HSE06 run on YPd2Sb, (11-20) slab, about 11 Å thick (on the ordered crystal's own axes) (remark: doubtful: this k-mesh is coarse for a metal) finished: work function = 3.98 eV
HSE06 run on AgSn2As3 (010) (Cc), 12.8 Å film (remark: doubtful: it includes the strain energy of another functional's geometry) finished: specific surface energy = 0.49 J/m2
r²SCAN+SOC run on Mg4Ag5AuInHg (P2/m) finished: density of states N(E) averaged over approximately EF ± 0.4 eV = 0.233 states/eV per atom
MACE-MPA-0 (machine-learned potential) run on ScPtPdIn (F-43m) finished: GH = 27.34 GPa, Hill-averaged Young's modulus = 76.21 GPa, c11 = 126.3 GPa, c12 = 116.3 GPa, c44 = 68.99 GPa, Poisson's ratio from the Hill-averaged bulk and shear moduli = 0.394
PBEsol run on Rb2SbF5 (Cmcm), Ge_Sb center, 1 in 4 finished: net magnetic moment of the simulation cell (spin only) = 1 Bohr magnetons, max. atomic spin moment ms = 0.179 Bohr magnetons
MS-PBEl run on CaNi4Si6 (I-42m) finished: density of states N(E) averaged over approximately EF ± 0.4 eV = 0.335 states/eV per atom
HSE06 run on Co3PdNi2 (P3m1), (11-20) surface, 5.1 Å film finished: max. atomic spin moment ms = 2.313 Bohr magnetons
HSE12s+SOC run on Ta4WMo (P4/mmm), (110) surface, 4.5 Å film finished: calculated energy gap = 0.00 eV
LDA+U run on NpO (Fm-3m) (remark: doubtful) finished: density of states N(E) averaged over approximately EF ± 0.4 eV = 0.785 states/eV per atom, spin polarization near the Fermi level = 45.21 %
r2SCAN run on cementite-type Cr3C (010), 13.2 Å film finished: specific surface energy = 3.62 J/m2
rVV10 run on Cr3Si (Pm-3n) finished: density of states N(E) averaged over approximately EF ± 0.4 eV = 0.699 states/eV per atom
r2SCAN run on ScAg3As2O7N (P1), middle pair (remark: doubtful: the reference from which the result counts may be unsound) finished: pair interaction energy E_int (negative values indicate attraction) = -0.467 eV
EAM (force field) run on Ti4NiCu (P4/mmm) (remark: doubtful: it relaxed to a cell whose proportions differ from the given one's by over 8%) finished: c44 = 79.01 GPa, Poisson's ratio from the Hill-averaged bulk and shear moduli = 0.353, polycrystalline P-wave velocity = 5.414 km/s, isotropic aggregate VS = 2.578 km/s, Debye temperature from elastic wave velocities = 346.0 K
r2SCAN run on Ba2Sc2O5 (P4/mmm) finished: lattice constant a = 4.152 angstrom, c = 8.228 angstrom
PBEsol+D3(BJ) run on NaCuC2 (110) (P4/mmm), 13.1 Å film finished: calculated lowest direct band-gap energy E_dir = 1.244 eV
BEEF-vdW run on Nb2PtGa3 (P63/mmc), (10-10) surface, 13.4 Å film finished: work function = 4.24 eV
r2SCAN run on B1 ScP, V_P× center, 32-atom cell finished: density of states N(E) averaged over approximately EF ± 0.4 eV = 0.218 states/eV per atom
PBEsol run on Tl2TaCl6 (P-3m1) finished: density of states N(E) averaged over approximately EF ± 0.4 eV = 0.692 states/eV per atom, GH = 4.04 GPa, Hill-averaged Young's modulus = 10.96 GPa, c11 = 35.91 GPa, c12 = 13.29 GPa, c13 = 2.47 GPa
r²SCAN-L run on V2MoSi2 (P4/mbm) finished: density of states N(E) averaged over approximately EF ± 0.4 eV = 0.798 states/eV per atom
HSE06 run on GePTe3 (P21/m) finished: density of states N(E) averaged over approximately EF ± 0.4 eV = 0.333 states/eV per atom
HLE17 run on KMg4Sb3 (P4/mmm), Cu_Mg center, 1 in 16 (remark: doubtful) finished: net magnetic moment of the simulation cell (spin only) = 0.250 Bohr magnetons, max. atomic spin moment ms = 0.049 Bohr magnetons
HSE06 run on Hf2N2Se (100) (Immm), 7.1 Å film finished: calculated lowest direct band-gap energy E_dir = 2.175 eV
rev-vdW-DF2 run on Ta6W2SeSTe14 (Pm) finished: E_f = -0.28 eV per atom
TASK run on Mg3AgCu2 (110) (P4/mmm), 8.8 Å film finished: work function = 3.55 eV